An ordered alloy with Ge substituting for 1 of 8 In atoms in InP in F-43m, no. 216 (modeled as electrically neutral In7GeP8 in a F-43m cell) was studied in r2SCAN meta-GGA, where its mean lattice constant a (of the host's cell) equals 5.882 Å.